{"formula": "anatase TiO2 supercell of 8 formula units with 2 Ti replaced by Y and 2 Li added interstitially", "case": "lowest in energy of the arrangements tried, relaxed to σ_ij = 0, P-1 space group", "xc": "r2SCAN+rVV10", "remark": "not checked against measurements; the anatase cell is partly reconstructed", "O contribution to the valence band maximum": 0.98, "fractional contribution of titanium to the conduction band edge": 0.96}
{"formula": "a (100) superlattice of rutile TiO2 and ZrO2", "case": "3 and 3 cation planes in turn, stress-free, space group P2", "xc": "r2SCAN+rVV10", "remark": "not checked against measurements", "O contribution to the valence band maximum": 0.99, "fractional contribution of titanium to the conduction band edge": 0.93, "fractional contribution of oxygen to the conduction band edge": 0.05}
{"formula": "anatase TiO2 with 1 W for Ti and 2 N for O in 8 formula units", "case": "lowest arrangement found, stress-free, space group Cm", "xc": "r2SCAN+rVV10", "remark": "not checked against measurements", "O contribution to the valence band maximum": 0.41, "N contribution to the valence band maximum": 0.40, "W contribution to the valence band maximum": 0.14, "fractional contribution of titanium to the conduction band edge": 0.93}
{"formula": "rutile TiO2 with 2 Sc for Ti and 1 O vacancy in 8 formula units", "case": "lowest arrangement found, (110) film at 0% biaxial strain, space group Imm2", "xc": "r2SCAN+rVV10", "remark": "not checked against measurements; for one orientation of the dopants", "O contribution to the valence band maximum": 0.99, "fractional contribution of titanium to the conduction band edge": 0.90, "fractional contribution of oxygen to the conduction band edge": 0.08}
{"formula": "rutile modification of TiO2", "case": "pseudomorphic (101) layer, equibiaxial strain -0.5%, crystal symmetry P21/c", "xc": "r2SCAN+rVV10", "remark": "not checked against measurements", "O contribution to the valence band maximum": 0.97, "fractional contribution of titanium to the conduction band edge": 0.97}
{"formula": "rutile TiO2 with 3 Sn for Ti in 8 formula units", "case": "one quasi-random cell, stress-free, space group Imm2", "xc": "r2SCAN+rVV10", "remark": "not checked against measurements; functionals give different space groups", "O contribution to the valence band maximum": 0.99, "fractional contribution of titanium to the conduction band edge": 0.86, "fractional contribution of oxygen to the conduction band edge": 0.08, "fractional contribution of tin to the conduction band edge": 0.07}
{"formula": "Sr-site-substituted SrTiO3 in the perovskite structure (1 Mg per 4 f.u.)", "case": "stress-free, space group Pm", "xc": "r2SCAN+rVV10", "remark": "not checked against measurements", "O contribution to the valence band maximum": 0.97, "fractional contribution of titanium to the conduction band edge": 0.95}
{"formula": "Sc-doped anatase TiO2 with 2 Sc substituting for Ti and 1 oxygen vacancy per 16 formula units", "case": "lowest-energy configuration found, zero stress, space group Pm", "xc": "r2SCAN+rVV10", "remark": "not checked against measurements", "O contribution to the valence band maximum": 0.96, "fractional contribution of titanium to the conduction band edge": 0.97}
{"formula": "rutile TiO2", "case": "(110) film clamped to the lattice of RhO2, space group Cmm2", "xc": "r2SCAN+rVV10", "remark": "not checked against measurements", "O contribution to the valence band maximum": 1, "fractional contribution of titanium to the conduction band edge": 0.95, "fractional contribution of oxygen to the conduction band edge": 0.05}
{"formula": "rutile modification of TiO2", "case": "coherent (001) epitaxy on RuO2, no misfit relaxation, film symmetry P42/mnm", "xc": "r2SCAN+rVV10", "remark": "not checked against measurements", "O contribution to the valence band maximum": 1, "fractional contribution of titanium to the conduction band edge": 0.97}
{"formula": "perovskite SrTiO3 with 1 Sr replaced by La and 1 Ti by Al in a supercell of 4 formula units", "case": "lowest-energy configuration found, (001) film coherently strained to LaNiO3, space group P2", "xc": "r2SCAN+rVV10", "remark": "not checked against measurements; for one orientation of the dopants", "O contribution to the valence band maximum": 0.97, "fractional contribution of titanium to the conduction band edge": 0.96}
{"formula": "KNbO3 crystallized in a perovskite lattice", "case": "(001) film at +3% biaxial strain, space group Amm2", "xc": "r2SCAN+rVV10", "remark": "not checked against measurements", "O contribution to the valence band maximum": 1, "fractional contribution of niobium to the conduction band edge": 0.84, "fractional contribution of oxygen to the conduction band edge": 0.15}